Within DFT-r2SCAN, Ni2HfGe (Cmcm, no. 63) is found to have a volume of 14 Å³ per atom.
Within DFT-r2SCAN, GaAlP2 (P-4m2, no. 115) is found to have a volume of 20 Å³ per atom.
Within r²SCANh, HfTi16Sn7O48 (C2/m, no. 12) is found to have a volume of 11 Å³ per atom.
Within DFT-r2SCAN, Li3Ir2Al4 (P-3m1, no. 164) is found to have a volume of 14 Å³ per atom.
LaAsO3 (P21/m) was studied in DFT-r2SCAN, where its volume equals 14 Å³ per atom.
Within DFT-r2SCAN, Zr63Ni (Im-3m, no. 229) (nonmagnetic calculation) is found to have a volume of 23 Å³ per atom.
ZnHfO3 (R-3, no. 148) was studied in DFT-r2SCAN, where its volume equals 12 Å³ per atom.
BaSrInSbO6 (F-43m) was studied in DFT-r2SCAN, where its volume equals 14 Å³ per atom.
Within DFT-r2SCAN, Sr3Ga2O6 (R-3c) is found to have a volume of 13 Å³ per atom.
Within DFT-r2SCAN, Ca3Fe3N5 (P1, no. 1) is found to have a volume of 13 Å³ per atom.
Within DFT-HSE06, Ba3ZnO4 (Pnma) is found to have a volume of 18 Å³ per atom.
Within DFT-r2SCAN, double perovskite La2MgGeO6 is found to have a volume of 12 Å³ per atom.